{"formula": "cubic inverse perovskite Ca₃GeO", "case": "Sb-on-Ge substitution (Sb_{Ge}), 1 in 8", "xc": "DFT-r2SCAN", "length of lattice vector a [Å]": 4.713, "average bond length at the dopant site (12 nearest neighbors) [Å]": 3.393, "volumetric strain based on volume per atom [%]": 0.533}
{"formula": "Mg₄IrPtSi₂(112̄0) surface", "sg": "#187", "case": "4.2 Å film", "xc": "rMS-RPBEl", "remark": "doubtful: it includes the strain energy of another functional's geometry", "surface formation energy [J/m^2]": 1.2}
{"formula": "SrCuO₂", "sg": "#63", "case": "Se-on-Cu substitution (Se_{Cu}), 1 in 8", "xc": "DFT-r2SCAN", "length of lattice vector a [Å]": 3.606, "cell parameter along the b axis [Å]": 16.23, "lattice parameter c [Å]": 3.955, "average bond length at the dopant site (4 nearest neighbors) [Å]": 2.053, "volumetric strain based on volume per atom [%]": 1.538}
{"formula": "T′-La₄Ni₃O₈", "case": "Ge-on-Ni substitution (Ge_{Ni}) (site 1 of 2), 1 in 6", "xc": "TM", "remark": "doubtful", "electronic DOS in a window of about ±0.4 eV centered on the Fermi energy [states/eV per atom]": 0.248, "electron spin polarization in an energy window around EF [%]": -7.82, "total spin moment ms of the cell [μ_B]": 0.582, "maximum site-projected spin moment [μ_B]": 0.874}
{"formula": "Y₄ScSb₅", "sg": "#87", "xc": "SevenNet-l3i5 (machine-learned potential)", "remark": "without LO-TO splitting", "highest optical phonon frequency at Γ [cm-1]": 179}
{"formula": "Be₆NiZn", "sg": "#166", "xc": "SG4", "electronic DOS in a window of about ±0.2 eV centered on the Fermi energy [states/eV per atom]": 0.193}
{"formula": "LaAuAs(112̄0) surface", "sg": "#194", "case": "6.6 Å film", "xc": "vdW-DF", "electronic DOS in a window of about ±0.2 eV centered on the Fermi energy [states/eV per atom]": 0.602}
{"formula": "NaFeS₂O₈", "sg": "#12", "case": "neutral H in an interstitial position (Hᵢ), 36-atom cell", "xc": "DFT-PBEsol", "remark": "not the ground state", "total spin moment ms of the cell [μ_B]": 14, "maximum site-projected spin moment [μ_B]": 3.789}
{"formula": "AuCuSn₂(112̄0) surface", "sg": "#148", "case": "7.3 Å film", "xc": "r2SCAN+SOC", "remark": "doubtful", "electronic DOS in a window of about ±0.2 eV centered on the Fermi energy [states/eV per atom]": 0.565}
{"formula": "LaSc2BiO6", "sg": "Pmm2", "case": "Pb substituting for Bi, 1 in 4", "xc": "DFT-HSE06", "theoretical largest energy gap near the Fermi level [eV]": 4.016, "theoretical highest occupied to lowest unoccupied eigenvalue gap [eV]": 0.000}
{"formula": "Ta2RuFe3", "sg": "P63/mmc", "xc": "DFT-PBEsol", "formation energy per atom [eV per atom]": -0.3}
{"formula": "Zn₂Al₇(101̄0) surface", "sg": "#162", "case": "16.9 Å film", "xc": "DFT-PBEsol", "remark": "doubtful", "electronic DOS in a window of about ±0.2 eV centered on the Fermi energy [states/eV per atom]": 0.386}
{"formula": "CaAg₂", "sg": "#74", "case": "neutral Ag antisite on the Ca site (Ag_{Ca}), 24-atom cell, Ag-rich", "xc": "DFT-PBEsol", "formation energy [eV]": 0.9}
{"formula": "ZrTi₂GeO₈", "sg": "#35", "xc": "MACE-MPA-0+D3(BJ) (machine-learned potential)", "V/N [Å^3/atom]": 11}
{"formula": "Ag₂CuSbSe₄(100) surface", "sg": "#121", "case": "14.3 Å film", "xc": "rev-vdW-DF2", "electronic DOS in a window of about ±0.2 eV centered on the Fermi energy [states/eV per atom]": 0.416}
{"formula": "TiZnBi", "case": "slab model of the (001) surface, about 14 Å thick ({001} on the underlying tetragonal axes), with Sn for the outermost Bi", "xc": "DFT-r2SCAN", "electron work function [eV]": 4.4}
{"formula": "Ta₆Nb₅", "sg": "#12", "case": "neutral Nb antisite on the Ta site (Nb_{Ta}) (site 1 of 3), 33-atom cell, Ta-rich", "xc": "DFT-r2SCAN", "formation energy [eV]": 0.0}
{"formula": "Ta₄Mo₃", "sg": "#160", "case": "W-on-Mo substitution (W_{Mo}) (next to 1 Mo and 7 Ta), 1 in 12", "xc": "DFT-PBEsol", "electronic DOS in a window of about ±0.4 eV centered on the Fermi energy [states/eV per atom]": 0.809}
{"formula": "Pb₄ZnSnHg₂Te₈", "sg": "#12", "xc": "DFT-HSE06", "remark": "doubtful: it includes the strain energy of another functional's geometry", "excess enthalpy over a mechanical mixture of P2/m Pb₂SnHgTe₄ and P2/m Pb₂ZnHgTe₄ [meV atom⁻¹]": 3.532}
{"formula": "YCuSi", "sg": "#129", "case": "neutral Cu monovacancy (V_{Cu}), 24-atom cell", "xc": "DFT (LDA)", "electronic DOS in a window of about ±0.4 eV centered on the Fermi energy [states/eV per atom]": 0.412}
{"formula": "La2Cr2CSi2", "sg": "I4/mmm", "xc": "DFT-PBEsol", "electronic DOS in a window of about ±0.2 eV centered on the Fermi energy [states/eV per atom]": 0.917, "Voigt–Reuss–Hill shear modulus [GPa]": 53.13, "Young's modulus (Voigt–Reuss–Hill average) [GPa]": 124.6, "C11 [GPa]": 254.0, "C12 [GPa]": 47.89, "C13 [GPa]": 16.27}
{"formula": "VFe₄Al₃", "sg": "#123", "xc": "DFT-r2SCAN", "remark": "doubtful: the average over energy may be far from the value at the Fermi level itself, and can even change the other way", "electron spin polarization in an energy window around EF [%]": -60.77}
{"formula": "Y₂FeIr₄P₃", "sg": "#115", "case": "Ni-on-Fe substitution (Ni_{Fe}), 1 in 4", "xc": "SevenNet-l3i5 (machine-learned potential)", "ΔE_sub [eV]": -0.3}
{"formula": "Sc4O", "sg": "C2/c", "case": "V substituting for Sc (14-fold site), 1 in 24", "xc": "r2SCAN+rVV10", "electronic DOS in a window of about ±0.4 eV centered on the Fermi energy [states/eV per atom]": 0.814, "electron spin polarization in an energy window around EF [%]": -4.08, "total spin moment ms of the cell [μ_B]": 0.117, "maximum site-projected spin moment [μ_B]": 1.922}
{"formula": "ordered PdSe₀.₅S₁.₅", "sg": "#4", "xc": "DFT-PBEsol", "formation energy per atom [eV per atom]": -0.3}
{"formula": "Ag2SnS2Se", "sg": "Cmc21", "case": "(100) surface, 18.3 Å film", "xc": "r2SCAN+D3(BJ)", "electron affinity (EA) [eV]": 4.6}
{"formula": "Pd₃Ag", "sg": "#221", "xc": "DFT-HSE06", "electronic DOS in a window of about ±0.2 eV centered on the Fermi energy [states/eV per atom]": 0.761}
{"formula": "InSiTe₃", "sg": "#162", "case": "isolated sheet, 2 layers", "xc": "vdW-DF2", "E_vac − E_VBM [eV]": 5.6}
{"formula": "SrPdZnGa2", "sg": "I-4m2", "case": "neutral Sr vacancy, 25-atom cell", "xc": "DFT-HSE06", "electronic DOS in a window of about ±0.4 eV centered on the Fermi energy [states/eV per atom]": 0.372}
{"formula": "CaHg₂(112̄0) surface", "sg": "#191", "case": "7.3 Å film", "xc": "HSEsol", "remark": "doubtful", "electronic DOS in a window of about ±0.2 eV centered on the Fermi energy [states/eV per atom]": 0.619}
{"formula": "Ag₃In₂Sb₂", "sg": "#2", "xc": "DFT-r2SCAN", "remark": "doubtful: the cells may differ in a second way, such as a distortion that only some of them made, so their differences needn't come from the stated change", "V/N [Å^3/atom]": 24}
{"formula": "Ca₂TeCl₂", "sg": "#164", "case": "Br-on-Te substitution (Br_{Te}), 1 in 6", "xc": "DFT-PBEsol", "maximum site-projected spin moment [μ_B]": 0.042}